When partially Br-substituted Si(100)-(2×1):H (one H per dimer atom, 6.8 H nm⁻² exchanged for Br) (1.18 nm² supercell) is calculated with r²SCAN+rVV10 (remark: this method missed its lab check on level shifts), the energy of the slab's highest occupied electronic state, with the vacuum level at zero is -5.92 eV and the E$_{LUMO}$ − E$_{vac}$ of the slab is -4.67 eV. We ran r²SCAN+rVV10 on the etch step (*O)2SiF2 + CHF3(g) → (*O)SiF3 + *OCHF2 (CHF3 breaking the Si-O back bond) on amorphous SiO$_{2}$ with 4.1 × 10¹⁴ F atoms/cm² (central Si with r(Si–F) = 1.56, 1.58 Å and r(Si–O) = 1.60, 1.61 Å before reaction, scissile bond 1.61 Å, A$_{cell}$ = 1.45 nm²) (remark: one edge is a state of the slab's back; one patch of a glass that a learned potential made; one site of one small amorphous model; the surface is metastable, as it has a lower form) and found that its E$_{HOMO}$ − E$_{vac}$ of the slab before reaction is -8.84 eV and its vacuum-aligned LUMO level of the starting slab is -2.35 eV.